r2SCAN+D3(BJ) gives rhombohedral PI₃ in R3̄, #148 (external pressure of 2 GPa) an atomic volume of 33.7 Å³/atom.
DFT (LDA) gives InMnF4 in P-43m (remark: not the ground state) an atomic volume of 17.3 Å³/atom.
DFT-r2SCAN predicts that a sheet of Sb₂AsPS₈ has a calculated E_g of 1.24 eV.
PET-MAD-S 1.6+D3(BJ) (machine-learned potential) predicts that Tl2PbSnICl5 in Pmmm has a formation energy of -1.11 eV atom⁻¹.
DFT-PBEsol predicts that tetragonal SrCuZnGe₂ in I4̄m2, #119 (+1.5% biaxial strain parallel to (001), zero out-of-plane strain) (remark: doubtful) has a direction-averaged in-plane stress σ_ip (positive for tension) of 2.565 GPa.
DFT-PBEsol predicts that Zn2SeTe in P3m1 has a length of lattice vector a of 4.135 angstrom, a c lattice constant of 6.796 angstrom, a mass per unit volume of 5.566 g/cc, a nearest-neighbor distance averaged over all atoms of 2.492 angstrom, a minimum first-shell coordination distance d_min of Zn of 2.443 angstrom and a longest Zn–X distance (X = first-shell neighbor) of 2.630 angstrom.
DFT-r2SCAN gives Ca2TiZrO6 in P4/mmm an electron band mass of 0.64 m_0.
DFT-PBE predicts that monoclinic FeCo₂NiB₄ in Pm, #6 (remark: doubtful: it includes the strain energy of another functional's geometry) has a formation energy of -0.36 eV atom⁻¹.
Measurements on GaAs (F-43m) find a shear modulus of 47 GPa (polycrystal, 298 K) and a Young's modulus of 117 GPa. Measurements on GaAs (phase not stated) find a hole mass of 0.082 m_e (4 K). DFT-r2SCAN predicts that wurtzite GaAs in P63mc has a hole conductivity effective mass (directional harmonic mean) of 0.137 m_0, a polycrystalline shear modulus in the Voigt-Reuss-Hill approximation of 46.73 GPa, an E_Hill of 115.5 GPa, a stiffness matrix element C11 of 140.5 GPa and a stiffness matrix element C12 of 46.01 GPa.
DFT-PBE predicts that Cu2IrGa in Fm-3m (at 15 GPa) has a near-Fermi-level density of states (DOS, window half-width ≈ 0.2 eV) of 0.420 states/eV per atom and a ⟨v_F⟩ of 7.154 10⁵ m/s.
PBE+D3(BJ) predicts that SnSSe in P2/m (+2% uniaxial strain along [001]) has an energy difference ΔE with respect to the unstrained lattice of 2.850 meV per atom and a σ_uniaxial (tensile > 0) of 1.903 GPa.
MACE-MPA-0 (machine-learned potential) gives rhombohedral CdCuSn₂O₆ in R3, #146 a lowest ω_opt(Γ) (< 0 if imaginary) of 100.8 1/cm.
DFT-HSE06 predicts that KH2N in I-4 has a calculated E_g of 3.04 eV.
SevenNet-l3i5 (machine-learned potential) gives Nb2V2GeSi in P4mm a formation energy of -0.56 eV atom⁻¹.
DFT-PBE gives orthorhombic LaScAl₂O₆ in Imm2, #44 (uniaxial strain ∥ [001]: +0.5%) an atomic volume of 10.6 Å³/atom.
DFT-PBE gives monoclinic NaBiO₂ in C2/c, #15 (under uniaxial strain of +1.5% in the [001] direction, other dimensions fixed) a nearest-neighbor distance averaged over all atoms of 2.226 angstrom, a minimum first-shell coordination distance d_min of Bi of 2.140 angstrom and a longest Bi–X distance (X = first-shell neighbor) of 2.407 angstrom.
PET-MAD-S 1.6 (machine-learned potential) gives Pb2AlNbO6 in Pmm2 (-0.75% biaxial strain in the (001) plane) an atomic volume of 12.2 Å³/atom.
SCAN predicts that orthorhombic GaAl₄P₅ in Imm2, #44 (remark: doubtful: it includes the strain energy of another functional's geometry) has a formation energy of -0.70 eV atom⁻¹.
HSE06@PBE predicts that trigonal In₃GaAl₂N₆ in P3m1, #156 ((112̄0)-plane biaxial strain: -2.4%) has a calculated E_g of 1.74 eV.
PBE+D3(BJ) gives hexagonal TaWS₂Se₂ in P6̄m2, #187 (uniaxial strain ∥ [112̄0]: +0.8%) a length of lattice vector a of 3.284 angstrom, a c lattice constant of 12.40 angstrom, a mass per unit volume of 8.365 g/cc, a nearest-neighbor distance averaged over all atoms of 2.499 angstrom, a minimum first-shell coordination distance d_min of S of 2.433 angstrom and a longest S–X distance (X = first-shell neighbor) of 2.442 angstrom.
DFT-PBEsol gives tetragonal ScInAl₂N₄ in I4̄, #82 (uniaxial strain ∥ [001]: +2.4%) (remark: without LO-TO splitting) a top zone-centre optical mode of 667 1/cm.
In the lab, GaN (wurtzite, P63mc) at ambient pressure shows an electronic permittivity of 5.4 and a refractive index of 2.33 (visible range). DFT-PBE predicts that wurtzite GaN in P63mc (at 9 GPa) has a lowest ω_opt(Γ) (< 0 if imaginary) of 134.6 1/cm, an orientationally averaged electronic relative permittivity ε_r,∞ of 5.697, a directionally averaged long-wavelength refractive index of 2.387 and a birefringence Δn (n_e − n_o) of 0.038.
DFT-PBEsol gives orthorhombic MnFePtNi in Pmmm, #47 ((100)-plane biaxial strain: +1%) (remark: not the ground state) a length of lattice vector a of 3.586 angstrom, a b of 3.665 angstrom, a c lattice constant of 3.709 angstrom, a mass per unit volume of 12.42 g/cc, a nearest-neighbor distance averaged over all atoms of 2.564 angstrom and a minimum first-shell coordination distance d_min of Fe of 2.564 angstrom.
PET-OMat-S (machine-learned potential) predicts that CuPt-ordered InGaAs2 in R3m (+3.6% biaxial strain in the (0001) plane) has an atomic volume of 28.3 Å³/atom.
HSE06@PBE predicts that monoclinic CsRbI₈ in Pc, #7 ((001)-plane biaxial strain: -1%) has a calculated smallest direct gap of 2.662 eV.
DFT-PBE gives Heusler ZrCu2Al in Fm-3m a near-Fermi-level density of states (DOS, window half-width ≈ 0.2 eV) of 0.322 states/eV per atom, a ⟨v_F⟩ of 7.025 10⁵ m/s, a polycrystalline shear modulus in the Voigt-Reuss-Hill approximation of 47.14 GPa, an E_Hill of 126.0 GPa, a stiffness matrix element C11 of 168.8 GPa and a stiffness matrix element C12 of 108.7 GPa.
DFT-PBE gives cubic KRbMn₂F₆ in Fm3̄m, #225 ((001)-plane biaxial strain: +0.75%) a mass per unit volume of 3.668 g/cc, a nearest-neighbor distance averaged over all atoms of 2.317 angstrom, a minimum first-shell coordination distance d_min of F of 2.126 angstrom, a longest F–X distance (X = first-shell neighbor) of 2.154 angstrom and a perpendicular strain ε_⊥ along the (001) normal of -0.558 %.
SevenNet-l3i5 (machine-learned potential) gives tetragonal K₂TaNbO₆ in P4/mmm, #123 a polycrystalline shear modulus in the Voigt-Reuss-Hill approximation of 108.3 GPa, an E_Hill of 270.6 GPa, a stiffness matrix element C11 of 393.8 GPa, a stiffness matrix element C12 of 72.72 GPa, a stiffness matrix element C13 of 72.33 GPa and a stiffness matrix element C33 of 393.2 GPa.
DFT-PBE gives hexagonal LiCo₆P₄ in P6̄m2, #187 ((112̄0)-plane biaxial strain: -2%) a near-Fermi-level density of states (DOS, window half-width ≈ 0.4 eV) of 0.580 states/eV per atom and a direction-averaged in-plane stress σ_ip (positive for tension) of -7.814 GPa.
PET-OMat-S (machine-learned potential) predicts that tetragonal FeIr₃PtNi₃ in P4̄m2, #115 has a lowest ω_opt(Γ) (< 0 if imaginary) of 97.01 1/cm.
DFT-PBEsol predicts that PtAuNi2Si4 in Pm has a formation energy of -0.41 eV atom⁻¹.
PBE+D3(BJ) gives monoclinic Mo₄SSe₇ in Cm, #8 an atomic volume of 19.4 Å³/atom.